Computed values

## 4H-SiC (P63mc), Mn on C's site, on the 2a site with 4 Si neighbours at a mean 1.89 Å, in the growth that favours it most, with chemical potentials relative to the elements of -0.66 eV for Mn and -0.46 eV for C
r2SCAN with HSE06 band edges results
remark: not checked against measurements
formation energy at the VBM for charge state +2: 2.86 eV
formation energy at the VBM for charge state +1: 4.21 eV
formation energy at the VBM for charge state 0: 6.27 eV
formation energy at the VBM for charge state -1: 8.95 eV
E_form (EF at midgap): 5.78 eV

## (111) surface of TiN with a full oxygen overlayer where the next nitrogen layer would lie and hydrogen on every third oxygen atom, C atom (bonded to 2 H, C and Ga; one of 3 alike) of intact adsorbed GaEt3, adsorbed at an areal density of 1.08/nm²
PBEsol ΔSCF on r2SCAN+rVV10 geometries results
remark: not checked against measurements; an idealized termination; the hole is probably overscreened in this small cell
core-level C 1s binding-energy shift (relative to C bonded to 2 H, C and Ga in gaseous GaEt3, after adding the adsorbate-free surface's work function): -1.87 eV

## W(CO)6 on OH/H-terminated Si(100)-(2×1), one of each per dimer, with the OH groups all on one side of the dimer row, molecular adsorption, coverage 0.85 nm⁻²
ωB97M-V//r2SCAN+rVV10 results
remark: not checked against measurements
adsorption energy, negative when adsorption is favourable: -0.57 eV

## the gas-phase dissociative electron attachment e⁻ + ZrCpCl → ZrCl⁻ + Cp
PBE0-D3(BJ)//ωB97X-D3(BJ) results
remark: not checked against measurements
thermodynamic threshold (T = 0 K): 3.96 eV

## amorphous SiO2 with 4.1 OH per nm², reaction O-[C4H12NSi]* + Hf(OiPr)4 → O-Hf(OiPr)3* + [C4H12NSi]OiPr (Hf(OiPr)4 = tetraisopropoxohafnium) at a full inhibitor layer of bis(dimethylamino)dimethylsilane (bound by SiMe2(NMe2)2 + H* → SiC4H12N* + C2H7N; 2.1 per nm²), less one molecule per cell,, 1.45 nm² cell
optB88-vdW//r2SCAN+rVV10 results
remark: not checked against measurements; one patch of a glass that a learned potential made; the reference layer relaxed to a lower form; the slab has a lower form
ΔE, separated reactants → adsorbed products: -1.36 eV
reaction energy from the separated reactants to the separated products: -0.08 eV

## o-Hf0.5Zr0.5O2 (Pca2₁, polar), (101) film, in-plane biaxial strain -1%, a single quasi-random Hf16Zr16O64 configuration
r2SCAN+rVV10 results
remark: not checked against measurements
a-axis lattice constant: 5.248 angstrom
b-axis lattice constant: 4.989 angstrom
cell length c: 5.058 angstrom

## gaseous PtOBr2⁺, doublet, cation of: dibromooxoplatinum
B2GP-PLYP-D3(BJ)//ωB97X-D3(BJ) results
electronic energy of the quartet relative to the doublet: 0.61 eV

## gaseous AlHMe2, name: hydridodimethylaluminium (DMAH)
r2SCAN-D4//ωB97X-D3(BJ) results
remark: this method's mean absolute error is over its lab check's limit
vertical IP: 9.71 eV

## *MoCl5 + *SiI3 → *MoCl4 + *SiClI3 on Si-terminated tetragonal-phase MoSi2(112)
harmonic transition-state theory on rev-vdW-DF2 results
remark: this method missed its lab check on barriers; close to its periodic image, so may depend on the cell's size; a much lower path may exist; only an estimate, as no saddle converged; further bonds break past the saddle
log₁₀(k1/s⁻¹), forward step, per site with θ = 1 for each adsorbed reactant, T = 200 °C: -0.5
log₁₀(k1/s⁻¹), forward step, per site with θ = 1 for each adsorbed reactant, T = 300 °C: 1.7
log₁₀(k1/s⁻¹), forward step, per site with θ = 1 for each adsorbed reactant, T = 400 °C: 3.2

## the reaction cyclo[C(CH2CH3)CH2CH2CH2CH2]* → cyclo[C(CH2CH3)CH2CH2CH2CH]* + H* on Ru(10-11)
harmonic transition-state theory on RPBE//rev-vdW-DF2 results
log10(kf/s⁻¹) at 200 °C: 12.4
log10(kf/s⁻¹) at 300 °C: 12.5
log10(kf/s⁻¹) at 400 °C: 12.5
log10 kb (s⁻¹ per site, unit coverages) at 300 °C: 7.6

## P21/c-phase ZrO2 with 6.25% of cation sites Y, 3.12% of cation sites Ti and 1.56% of O sites vacant to compensate charge, stress-free, Zr29Y2TiO63 SQS supercell, one configuration
r2SCAN results
remark: not checked against measurements
one third of the trace of the optical dielectric tensor: 4.79

## HfO2 (polar orthorhombic Pca2₁) doped with Al on 6.25% of the cation sublattice and charge-balanced by vacancies on 1.56% of O sites, epitaxially strained to the (111) plane of the polar phase at -2% biaxial strain, in its own lowest-energy orientation, single Hf30Al2O63 SQS
r2SCAN+rVV10 results
remark: not checked against measurements; the polar phase is strongly distorted; the best-oriented polar phase is strongly distorted
total energy relative to the ferroelectric orthorhombic (Pca2_1) film: 0.0 meV per formula unit

## formation of the CoFCl⁺/F⁻ ion pair in electron collisions with free CoF2Cl molecules
B2GP-PLYP-D3(BJ)//ωB97X-D3(BJ) results
remark: not checked against measurements
thermodynamic threshold (T = 0 K): 10.29 eV

## gas-phase reaction NbCl5(OMe2) → NbCl5 + Me2O
a collision-limit estimate on ωB97M-V//PBE0-D3(BJ) results
remark: not checked against measurements
log10(k∞,max/s⁻¹) at 200 °C: 9.5
log10(k∞,max/s⁻¹) at 300 °C: 10.9
log10(k∞,max/s⁻¹) at 400 °C: 11.9

## reaction of adsorbed AlI with adsorbed H to form adsorbed Al and adsorbed HI on Mo(111)
rev-vdW-DF2 results
remark: this method missed its lab check; only an estimate, as no saddle converged
activation energy relative to the separately adsorbed reactants: 2.11 eV

## clean Si(001)-2×1, reaction Sn (second layer) + Si (top layer) → Sn (top layer) + Si (second layer) (direct exchange between the top two layers; the two bonded atoms swap places directly, with no adatom or vacancy to help), 2.36 nm² cell
RPBE//r2SCAN+rVV10 results
remark: not checked against measurements; a bare dimer is flat rather than buckled in some state
reaction energy: -0.49 eV
ΔEr (product at best site found): -0.78 eV

## non-polar orthorhombic (Pbcn) HfO2 with La on 3.12% of the cation sites, Sc on 3.12% of the cation sites and compensating vacancies on 1.56% of the O sites, stress-free, one quasi-random Hf30LaScO63 cell
r2SCAN+rVV10 results
mean qB(La): 2.14 e
mean qB(Hf): 2.73 e
mean qB(Sc): 2.15 e
mean qB(O): -1.37 e

## aqueous reaction HOOCCOOH + Al(OH)2(OAl(OH)2(H2O))(H2O) → Al(OH)2(OC(O)(C(O)(OH)))(H2O) + Al(OH)3(H2O), un-ionized molecules at 1 M in pure water, without explicit solvation
r2SCAN-D4/SMD//B3LYP-D4 results
remark: checked against only a few measurements
reaction Gibbs energy ΔrG at 25 °C: 18.2 kJ/mol

## GdScO3 in its perovskite form, Pnma, cell relaxed at zero pressure, pseudocubic frame with a ≤ b ≤ c
LDA results
remark: this method missed its lab check
a-axis lattice constant: 3.898 angstrom
b-axis length: 3.910 angstrom
unit-cell dimension c: 3.910 angstrom
V/Z: 59.50 Å³

## freestanding HfO2 membrane with (100) faces and 6 cation layers, derived from the monoclinic P21/c polymorph, 27 Å² surface cell with 2 O chemisorbed on each side of the slab in a peroxide configuration
HSE06 on r2SCAN+rVV10 geometries results
remark: not checked against measurements; the k-mesh can miss a band edge
ionisation potential averaged over the two faces: 8.79 eV
depth of the conduction band minimum below the vacuum level, averaged over both faces: 4.39 eV
calculated band gap (counting any surface states): 4.41 eV

## the gas-phase protolysis NbF5 + (CH3)3CNH2 → Nb((CH3)3CNH)F4 + HF
ωB97X-D3(BJ) results
molar activation entropy from infinitely separated reactants along the singlet reaction path at 1 bar and 298 K: -163.9 J/(mol K)
ZPE(TS) − ΣZPE(isolated reactants) for the singlet path: -2.4 kJ/mol

## the aqueous cleavage of the Si-O bond of Si(OH)3-OH by H2F3⁻, 3 further explicit waters, etchant at 1 mol/L, an alternative to the lowest path found, associative path
LC-ωPBE-D3(BJ)/SMD//B3LYP-D4 results
remark: this method missed its lab check
Gibbs free energy barrier at 25 °C (largest rise from the reactants or any preceding minimum): 55.8 kJ/mol

## rs-AlN with 16.7 cation% Zn and 16.7 cation% Ti, stress-free, Al32Zn8Ti8N48 SQS supercell, one configuration
r2SCAN+rVV10 results
remark: this method missed its lab check
relative energy (wurtzite phase = 0): 244.1 meV per formula unit

## the gas-phase reaction Sn(iBu)Cl3 → SnHCl3 + Me2C=CH2
CCSD(T)//PBE0-D3(BJ) results
remark: not checked against measurements
ΔH_rxn at 298 K: 120.2 kJ/mol